DFT results

crystal	symmetry	system	functional	remark	result
InGaZnO4 with an amorphous structure	-	O atom (bonded to 1 In, 1 Ga and 1 Zn; 2.92 Å from the defect) at an O vacancy holding one H (charge -1; as H on metal; the missing O was bonded to 2 In and 1 Zn; nearest metals In at 1.9 Å, Zn at 2.2 Å, In at 2.2 Å, Ga at 3.3 Å and Ga at 3.6 Å)	r²SCAN	such values missed their lab check; a learned potential made the glass; it may ionize in a larger cell; metals trap two of the electrons, and in HSE06 such forms are almost never as stable as charge +1; includes a lasting rearrangement of the glass	¹⁷O quadrupole coupling constant (C_Q) 5.46 MHz; electric-field-gradient (EFG) asymmetry η 0.21
hexagonal ruthenium	P6_3/mmc	atomic C adsorbate on the (0001)-oriented surface, C adsorption at the close-packed B ledge (triangular riser), binding to 1 Ru in its edge row, 2 at its foot and 1 in the terrace, line density 1/(8.1 Å), unreconstructed (01-19) vicinal face, terraces of mean width 10.5 Å bounded alternately by A and B ledges	GGA-PBEsol	-	Δz above the unrelaxed step-edge atoms -0.77 Å; lateral distance from the unrelaxed step edge (positive towards the lower terrace) 1.69 Å; minimum C-Ru distance 1.94 Å
SiC (polytype 4H, P63mc) with 7.6×10²⁰ cm⁻³ of As impurities at 1.56% occupancy of the C sublattice	-	periodic supercell, dopant charge state q = 0, h site next to 4 Si, undoped r2SCAN cell parameters, site point group 3m, SOC not included	LAK on r2SCAN geometries	not checked against measurements; another form is close in energy, and other methods may prefer it; the Fermi level is uncertain	penetration of the Fermi level into the conduction band 0.297 eV
gas-phase dissociation CrO2H(OiPr)⁺ (rearranged) → Cr(O)H(OiPr)⁺ + O	-	-	ωB97M-V//ωB97X-D3(BJ)	not checked against measurements; the double hybrid and the other functionals disagree	ΔE of dissociation at 0 K 5.99 eV
a-SiOCN containing 11 at.% H (Si40O40N18C10H14 cell)	-	one H2 molecule, one amorphous cell, at its Si7N2O5 ring bottleneck, nearest atom 1.76 Å from the center in the gas-free matrix, minimum penetrant–matrix distance H–O 2.10 Å	r2SCAN+rVV10	not checked against measurements; the glass is a bond-switching model	permeation barrier (highest point on the lowest-barrier path through the glass, relative to the free gas) 0.95 eV; diffusion activation energy E_D (maximum along the most favourable pathway through the glass, measured from the most stable site) 1.08 eV; zero-point energy (ZPE) correction to the energy barrier for permeation 0.15 eV
alpha-quartz SiO2	P3221	Hf on Si's site next to a vacancy of O, net spin 0 μB at charge 0 and 1 μB at charge -1	DD-r2SCAN + one-dimensional multiphonon theory with HSE06 coupling	the same atoms are lower as another defect; from an extrapolated curve; such values missed their lab check badly, and real capture can be far faster	direct MPE electron capture cross section at 300 K (initial charge 0) 6.7e-16 cm²
initially clean Al(110) after adsorption of 6.7 N atoms per nm²	-	removal of one surface atom as Al(g), 0.90 nm^2 surface supercell	r2SCAN+rVV10	not checked against measurements; a rebuilt layer, which a real surface needn't reach; an upper bound	energy required for removal at the least strongly held site found, any ligands being taken from the surface 4.27 eV
disordered RuO2 layer on Ru(0001), with 3.8 OH per nm² (a model of ruthenium's native oxide)	-	MoCl5 adsorbed on a full inhibitor layer of acetic acid (bound by AcOH + OH* → C2H3O2* + H2O; 3.8 per nm²), 1.57 nm² cell	rev-vdW-DF2//r2SCAN+rVV10	not checked against measurements; its electronic state is in doubt; one patch of a glass that a learned potential made	molecular adsorption energy (negative if bound) -1.10 eV
slab model of the orthorhombic Pca21 ZrO2 (101) surface (free-standing, 8 cation layers)	-	polar axis [001], H2O-covered surfaces (3 H2O/37 Å² each)	PBEsol on r2SCAN+rVV10 geometries	the same calculation in r2SCAN+rVV10 missed its lab check; includes the effect of the field from its faces' net charge; it may have no barrier to the lower form; only metastable	ΔE per adsorbed H2O with respect to the clean film (negative when adsorption is favored) -1.385 eV
slab model of the orthorhombic Pca21 Hf0.5Zr0.5O2 (110) surface (free-standing, 8 cation layers)	-	polar axis c, Hf and Zr in alternate planes, in-plane lattice relaxed, with areas as cut, bare	r2SCAN+rVV10	not checked against measurements; the k-mesh can miss a band edge	bulk-referenced electron affinity (average of the two surfaces) 1.65 eV
m-hafnium oxide	-	interstitial Ru (Ru_i), charge -1, spin 1/2, about C1 symmetry, nucleus: Ru with 4 O at 2.04 to 2.28 Å and 5 Hf at 2.59 to 2.76 Å, part of the defect and with the most spin	r2SCAN on HSE06 geometries	not checked against measurements; this charge is never the stable one	¹⁰¹Ru nuclear quadrupole coupling constant e²qQ/h 197 MHz
Ti-N cleavage by F⁻(aq) in Ti(OH)3-NHTi(OH)3 (oxidized Ti nitride surface, cluster model)	-	pathway with the entering group first bound to the metal, at 1 M etchant with 3 more explicit waters	LC-ωPBE-D3(BJ)/SMD//B3LYP-D4	this method missed its lab check; includes the metal's uptake of water; the metal may hold too few waters; forms with a further bridge, which can be much lower, were left out	ΔG_RC relative to isolated reactants (T = 25 °C) -7.0 kJ mol⁻¹; Gibbs energy of activation Δ‡G for TS1 measured from the isolated reactants (formation of the Ti-F bond, 25 °C) 0.3 kJ mol⁻¹; ΔG of the intermediate vs. separated reactants (bond intact, new ligand other than H2O on the metal, 25 °C) -34.5 kJ mol⁻¹; ΔG(isolated reactants → transition state 2) for cleavage of the Ti–N bond at 25 °C -9.6 kJ mol⁻¹; ΔG of the product complex vs. separated reactants (25 °C) -70.7 kJ mol⁻¹
the reaction CH3C(CH)NCHC* → CH3C(CH)N* + CHC* on Si-terminated CoSi2(111)	-	-	RPBE//rev-vdW-DF2	not checked against measurements	energy of reaction with all species adsorbed separately 0.27 eV
the gas-phase ion-pair formation e⁻ + MoCl(NMe2) → Mo(NMe2)⁺ + Cl⁻ + e⁻	-	-	CCSD(T)//ωB97X-D3(BJ)	not checked against measurements	E_th (thermochemical, 0 K) 7.18 eV
amorphous Si3N4 with surface densities of 4.3 NH2 and 4.3 NH per nm²	-	reaction [C7H5O2]* + MoO2Cl2 → Cl* + [C7H5O2]MoO2Cl at a full inhibitor layer of benzoic acid (bound by PhCOOH + NH2* → C7H5O2* + NH3; 4.3 per nm²), simulation cell cross-section 1.16 nm²	r2SCAN+rVV10	one patch of a glass that a learned potential made; the slab has a lower form	reacting Mo···O separation at the transition state 2.17 Å; reacting Cl···Si separation at the transition state 2.16 Å; reacting Mo···Cl separation at the transition state 2.66 Å; reacting O···Si separation at the transition state 2.10 Å
Al at the Σ13 (510)[001] symmetric tilt grain boundary in bcc Mo	-	substituting for Mo 2.2 Å from the boundary plane, one solute atom per 0.76 nm²	r²SCAN	this method missed its lab check	energy of the segregated solute minus that of the solute on a substitutional site in bulk Mo -0.10 eV